Computed values

- aqueous conversion of [Cu(C2H7NO)(OH)(H2O)2]⁺ (square pyramidal, doublet, ligand bound by 1 alcohol OH and 1 amine N, protonated at coordinated alcohol O) to [Cu(C2H6NO)(H2O)2]⁺ (square planar, doublet, ligand bound by 1 alcohol O and 1 amine N), balanced by liquid water; ligand, in any protonation state: ethanolamine: ωB97M-V/SMD//B3LYP-D4 with no outer waters (remark: not checked against measurements) standard ΔG at 25 °C 2.2 kJ/mol
- aqueous conversion of [Sc(H2O)7]³⁺ (capped octahedral, singlet) to [Sc(H2O)8]³⁺ (square antiprismatic, singlet), water gained or lost referenced to the liquid: LC-ωPBE-D3(BJ)/SMD//B3LYP-D4 with no outer waters (remark: not checked against measurements) standard ΔG at 25 °C 13.4 kJ/mol
- aqueous conversion of [Ta(C2H6O7P2)(OH)3(H2O)] (octahedral, singlet, ligand bound by 2 phosphoryl O, protonated at alcohol O and phosphoryl O ×2) to [Ta(C2H6O7P2)(OH)3(H2O)2] (octahedral, singlet, ligand bound by 1 phosphoryl O, protonated at alcohol O and phosphoryl O ×2), balanced by liquid water; ligand, in any protonation state: 1-hydroxyethane-1,1-diphosphonate: r²SCAN-D4/SMD//B3LYP-D4 with no outer waters (remark: not checked against measurements) standard ΔG at 25 °C 18.3 kJ/mol
- aqueous conversion of [SiO(H2SiO4)(H3SiO4)(OH)]²⁻ (tetrahedral, singlet, ligand bound by 2 O, protonated at O ×5) to [Si(H2SiO4)(H3SiO4)(OH)3]²⁻ (trigonal bipyramidal, singlet, ligand bound by 2 O, protonated at O ×5), balanced by liquid water; ligand, in any protonation state: silicate: LC-ωPBE-D3(BJ)/SMD//B3LYP-D4 with no outer waters (remark: not checked against measurements) standard ΔG at 25 °C 30.1 kJ/mol
- the aqueous conversion of [Sn(C6H5N3)(OH)(H2O)2]⁺ (distorted seesaw, singlet, ligand bound by 1 ring N, protonated at ring N) to [Sn(C6H5N3)(OH)(H2O)]⁺ (trigonal pyramidal, singlet, ligand bound by 1 ring N, protonated at ring N), balanced by liquid water; ligand, in any protonation state: benzotriazole: ωB97M-V/SMD//B3LYP-D4 with no outer waters (remark: not checked against measurements) standard ΔG at 25 °C -11.8 kJ/mol
- aqueous conversion of [Y(HO2)(OH)(H2O)5]⁺ (distorted dodecahedral, singlet, ligand bound by 1 O and 1 OH, protonated at coordinated O) to [Y(HO2)(OH)(H2O)4]⁺ (pentagonal bipyramidal, singlet, ligand bound by 1 O and 1 OH, protonated at coordinated O), balanced by liquid water; ligand, in any protonation state: peroxide: ωB97M-V/SMD//B3LYP-D4 with no outer waters (remark: not checked against measurements) standard ΔG at 25 °C -1.9 kJ/mol
- the aqueous conversion of [TiCl(OH)4]⁻ (trigonal bipyramidal, singlet) to [TiOCl(OH)2(H2O)2]⁻ (octahedral, singlet), balanced by liquid water: r²SCAN-D4/SMD//B3LYP-D4 with no outer waters (remark: not checked against measurements) standard ΔG at 25 °C 22.6 kJ/mol
- aqueous conversion of [NbO(O2)(OH)3(H2O)]²⁻ (distorted pentagonal bipyramidal, singlet, ligand bound by 2 O) to [Nb(O2)(OH)5]²⁻ (pentagonal bipyramidal, singlet, ligand bound by 2 O), balanced by liquid water; ligand, in any protonation state: peroxide: LC-ωPBE-D3(BJ)/SMD//B3LYP-D4 with no outer waters (remark: not checked against measurements) standard ΔG at 25 °C 2.9 kJ/mol
- aqueous conversion of [TiO(C2H6O7P2)(H2O)3] (distorted octahedral, singlet, ligand bound by 2 phosphoryl O, protonated at alcohol O and phosphoryl O ×2) to [Ti(C2H6O7P2)(OH)2(H2O)] (octahedral, singlet, ligand bound by 1 alcohol OH and 2 phosphoryl O, protonated at coordinated alcohol O and phosphoryl O ×2), balanced by liquid water; ligand, in any protonation state: 1-hydroxyethane-1,1-diphosphonate: ωB97M-V/SMD//B3LYP-D4 with no outer waters (remark: not checked against measurements) standard ΔG at 25 °C 10.6 kJ/mol
- the aqueous conversion of [Cu(NH2OH)(OH)(H2O)3]⁺ (square pyramidal, doublet, ligand bound by 1 amine N, protonated at O on N) to [Cu(NH2OH)(OH)(H2O)4]⁺ (octahedral, doublet, ligand bound by 1 amine N, protonated at O on N), balanced by liquid water; ligand, in any protonation state: hydroxylamine: ωB97M-V/SMD//B3LYP-D4 with no outer waters (remark: not checked against measurements) standard ΔG at 25 °C 1.7 kJ/mol
- aqueous conversion of [Co(HO2)(OH)(H2O)4] (octahedral, quartet, ligand bound by 1 O, protonated at O) to [Co(HO2)(OH)(H2O)3] (trigonal bipyramidal, quartet, ligand bound by 1 O, protonated at O), balanced by liquid water; ligand, in any protonation state: peroxide: ωB97M-V/SMD//B3LYP-D4 with 12 explicit outer waters and a learned potential's vibrations (remark: not checked against measurements; unsure by about 10 kJ/mol) standard ΔG at 25 °C 7.0 kJ/mol
- aqueous conversion of [Sc(C2O4)(H2O)5]⁺ (capped trigonal prismatic, singlet, ligand bound by 2 carboxyl O) to [Sc(C2O4)(H2O)6]⁺ (square antiprismatic, singlet, ligand bound by 2 carboxyl O), balanced by liquid water; ligand, in any protonation state: oxalate: PBE0-D3(BJ)/SMD//B3LYP-D4 with no outer waters (remark: not checked against measurements) standard ΔG at 25 °C 17.2 kJ/mol
- aqueous conversion of [WO2(C3H2O4)(OH)(H2O)]⁻ (distorted octahedral, singlet, ligand bound by 2 carboxyl O) to [WO2(C3H2O4)(OH)]⁻ (trigonal bipyramidal, singlet, ligand bound by 2 carboxyl O), balanced by liquid water; ligand, in any protonation state: malonate: r²SCAN-D4/SMD//B3LYP-D4 with no outer waters (remark: not checked against measurements) standard ΔG at 25 °C 8.2 kJ/mol
- aqueous conversion of [FeF2(OH)(H2O)3] (distorted octahedral, sextet) to [FeF2(OH)(H2O)2] (trigonal bipyramidal, sextet), water gained or lost referenced to the liquid: PBE0-D3(BJ)/SMD//B3LYP-D4 with no outer waters (remark: not checked against measurements) standard ΔG at 25 °C -4.8 kJ/mol
- aqueous conversion of [Mn(H2O)6]²⁺ (octahedral, sextet) to [Mn(H2O)7]²⁺ (capped trigonal prismatic, sextet), water gained or lost referenced to the liquid: LC-ωPBE-D3(BJ)/SMD//B3LYP-D4 with no outer waters (remark: not checked against measurements) standard ΔG at 25 °C 22.6 kJ/mol
- aqueous conversion of [Fe(C3H2O4)(H2O)4] (octahedral, quintet, ligand bound by 2 carboxyl O) to [Fe(C3H2O4)(H2O)5] (octahedral, quintet, ligand bound by 1 carboxyl O), balanced by liquid water; ligand, in any protonation state: malonate: r²SCAN-D4/SMD//B3LYP-D4 with no outer waters (remark: not checked against measurements) standard ΔG at 25 °C 18.5 kJ/mol